First-principles data

crystal & case & theory & remark & stable charge state at the VBM of amorphous In2O3 [e] & stable charge q with the Fermi energy at the amorphous In2O3 conduction-band edge [e] \\
\hline
Fe on In's site near the interface of amorphous HfO2 on amorphous In2O3 & 3.0 Å into the amorphous In2O3 from interface 1 & r²SCAN & one site in one model; shallow levels aren't counted; includes a wider rearrangement of the stack & 3 & 1 \\